Compound & Space group & Functional & Mean atomic volume [Å3/atom] \\
\hline
Ta2CoSi2 & P4/mbm & TM & 13.9 \\
orthorhombic Ag5PO4F2 & Amm2, no. 38 & PBEsol & 13.6 \\